crystal	space group	case	method	surface energy [J m-2]
rock-salt cesium iodide(001)	-	11.4 Å slab	PBEsol	0.08
ordered SrZr0.5Ti0.5O3(100)	I4/m, No. 87	5.6 Å slab	PET-MAD-S 1.6+D3(BJ) (machine-learned potential)	1.32